Simulation summary

With DFT (r2SCAN), we obtain for tetragonal CoNiPd₂Cu in I4mm, no. 107 a shear modulus of 58 GPa and a Young's modulus of 157 GPa.